{"formula": "Mg2ZnO3", "sg": "P-3m1", "case": "-3% uniaxial strain along [0001]", "xc": "HSE06@PBE", "calculated minimum direct band gap [eV]": 5.304}